Calculated properties

alpha-GaN, N–Ge complex (N_i–Ge_Ga), charge +1, spin 1/2, about C1 symmetry, nucleus: N with 4 Ga at 1.93 to 1.96 Å, 2.83 Å from the atom with the most spin
functional: HSE
isotropic hyperfine parameter A_iso of ¹⁴N: 9.42 MHz
dipolar hyperfine coupling T of ¹⁴N (A∥ = A_iso + 2T): 2.06 MHz
CQ(¹⁴N): -0.51 MHz
quadrupolar asymmetry parameter ηQ: 0.80
Voronoi spin population of the atom: 0.038 electrons
atomic s spin population ρs (PAW sphere): 0.004 electrons

beta-Si3N4, P–Mg complex (P_Si–Mg_Si), charge 0, spin 1/2, about C1 symmetry, nucleus: N with 1 P at 1.69 Å and 2 Si at 1.78 Å, 2.9 Å from the atom with the most spin
functional: PBEsol on HSE06 geometries
isotropic hyperfine parameter A_iso of ¹⁴N: 1.81 MHz
dipolar hyperfine coupling T of ¹⁴N (A∥ = A_iso + 2T): 2.29 MHz
CQ(¹⁴N): -2.53 MHz
Voronoi spin population of the atom: 0.041 electrons